Computed values

1. free-standing ZrO$_2$ slab (parent phase: tetragonal P42/nmc, orientation: (112), cation layers: 8), orientation given for a 3.6 × 3.6 × 5.2 Å bulk cell, excess oxygen bound as peroxide, 3 O per 37 Å² cell on each surface: r²SCAN+rVV10 (remark: not checked against measurements; rough) triplet energy relative to the singlet 3.5 eV
2. free-standing (010) slab of antipolar orthorhombic (Pbca) HfO$_2$ with 5 cation layers, bare slab, Miller indices for a 10.0 × 5.2 × 5.0 Å cell: r²SCAN+rVV10 (remark: not checked against measurements; rough) triplet energy relative to the singlet 4.5 eV